When a 2D form of platinum oxide PtO$_{2}$ is calculated with LDA, the IP is 7.10 eV.
When a 2D form of zinc tin chloride ZnSnCl$_{6}$ (in the unit cell of ZnGeCl$_{6}$) is calculated with PBEsol, the IP is 7.74 eV.
We ran HSE06@PBE on a 2D form of niobium rhenium sulfide NbReS$_{4}$ (+1.6% in-plane biaxial strain) and found that its IP is 5.84 eV.
When a 2D form of SnSSe is calculated with LDA (remark: doubtful), the IP is 6.50 eV.
When a sheet of CdSnBr6 (on the lattice of ZnSnBr6) is calculated with r²SCAN, the IP is 7.46 eV.
When a 2D form of ordered Sb$_{2}$Se$_{2.5}$S$_{0.5}$ is calculated with PBEsol, the IP is 5.72 eV.
When a 2D form of tungsten telluride WTe$_{2}$ (in-plane uniaxial ε = +1.6%, ⊥ shortest lattice translation) is calculated with RPBE, the IP is 4.58 eV.
We ran r²SCAN on a 2D form of Sb$_{2}$SeTe$_{2}$ and found that its IP is 5.18 eV.
When a 2D form of Al$_{5}$Ga$_{3}$Te$_{4}$Se$_{4}$ (+1.6% in-plane biaxial strain) is calculated with HSE06@PBE (remark: doubtful), the IP is 5.69 eV.
When a sheet of GaSbS3 is calculated with PBEsol (remark: doubtful), the IP is 5.32 eV.
We ran AM05 on a 2D form of indium selenide InSe (-0.5% in-plane biaxial strain) and found that its IP is 5.90 eV.
We ran HSE06 on a 2D form of zinc telluride ZnTe and found that its IP is 5.56 eV.